Simulation summary

monoclinic P2S3 (No. 13), temperature: 300 by r2SCAN+rVV10 → c-axis lattice thermal conductivity at 300 K from the Boltzmann transport equation with r2SCAN 0.67 W/(m K)
cubic Si2C3H6 (No. 227) by DFT-HSE06 → V/N 17 Å3/atom
LaGaN2 (P21/c) by G0W0 with the Wannier-Mott model (from r2SCAN) (remark: with the binding by the Wannier-Mott model) → calculated G0W0+BSE optical gap 3.75 eV
delafossite CuAlO2 (R-3m) by DFT-r2SCAN → mean longitudinal optical phonon energy ħω_LO 84 meV, high-frequency dielectric constant ε_∞ used in the polaron model 5.25, ε_static (polaron model input) 9.1